Calculated properties

HSE12 run on Mg2NiGa3 in Cmcm, (010) surface, 12.7 Å film (remark: doubtful: it includes the strain energy of another functional's geometry) finished: surface energy γ = 1.2 J/m²